Formula, Space group, System, measured, Method, Result
HfCdF6, #123, "P4/mmm-type order, 67% pairs of dissimilar atoms", -, r2SCAN, average volume per atom 19 A^3/atom
zircon-type LuVO4, I41/amd, -1.5% biaxial strain in the (001) plane, unstrained LuVO4 (I41/amd): band gap = 3.8 eV (single crystal), mTASK, calculated minimum vertical band gap 4.119 eV
C6H5FN2, #2, -, -, HSE06+D3, calculated minimum vertical band gap 4.717 eV
PtNi3, #194, -, -, PBEsol+DMFT, largest long-lived d-shell local moment in the paramagnetic state 0.334 Bohr magnetons; maximum equal-time d-shell moment 1.056 Bohr magnetons; m*/m_band 2.010